{"compound": "MnFeNi", "space_group": "P3m1, No. 156", "method": "PET-OMat-S (machine-learned potential)", "lowest optical phonon frequency at Γ (imaginary shown as negative) [cm-1]": 122.4}
{"compound": "cuprite red copper oxide", "method": "DFT (PBE)", "lowest optical phonon frequency at Γ (imaginary shown as negative) [cm-1]": 61.11}
{"compound": "KS3Cl", "space_group": "R3m, No. 160", "method": "MACE-MPA-0 (machine-learned potential)", "lowest optical phonon frequency at Γ (imaginary shown as negative) [cm-1]": -34.99}
{"compound": "Pd5AlI2", "system": "sheet, ΔL/L0 = +1.5% along the in-plane direction orthogonal to a shortest lattice vector, other dimensions clamped", "method": "MACE-MPA-0 (machine-learned potential)", "lowest optical phonon frequency at Γ (imaginary shown as negative) [cm-1]": 54.82}
{"compound": "Pb2SnTiO6", "space_group": "Pmm2", "method": "DFT (PBEsol)", "lowest optical phonon frequency at Γ (imaginary shown as negative) [cm-1]": -32.36}
{"compound": "In5BN6", "space_group": "P31m, No. 157", "method": "PET-MAD-S 1.6 (machine-learned potential)", "lowest optical phonon frequency at Γ (imaginary shown as negative) [cm-1]": 99.61}
{"compound": "2H-SnS2", "space_group": "P-3m1", "method": "PET-MAD-S 1.6+D3(BJ) (machine-learned potential)", "lowest optical phonon frequency at Γ (imaginary shown as negative) [cm-1]": 203.2}
{"compound": "TiPtSi", "space_group": "F-43m, No. 216", "system": "-1% strain applied along the [001] axis", "method": "DFT (PBE)", "lowest optical phonon frequency at Γ (imaginary shown as negative) [cm-1]": 248.1, "average high-frequency dielectric constant": 18.26, "directionally averaged long-wavelength refractive index": 4.273}
{"compound": "AgBiPCl", "system": "sheet, +1% biaxial strain in its plane", "method": "r2SCAN meta-GGA", "lowest optical phonon frequency at Γ (imaginary shown as negative) [cm-1]": 22.74}
{"compound": "LiMgAgSn", "space_group": "F-43m", "method": "r2SCAN meta-GGA", "lowest optical phonon frequency at Γ (imaginary shown as negative) [cm-1]": 113.5}
{"compound": "W3Ta3PtAg", "space_group": "Pmmm", "method": "PET-MAD-S 1.6 (machine-learned potential)", "lowest optical phonon frequency at Γ (imaginary shown as negative) [cm-1]": 58.73}
{"compound": "trimagnesium diphosphide (Mg3P2)", "space_group": "Pn-3m, No. 224", "system": "(111)-plane biaxial strain: -0.75%", "method": "SevenNet-0 (machine-learned potential)", "lowest optical phonon frequency at Γ (imaginary shown as negative) [cm-1]": 64.66}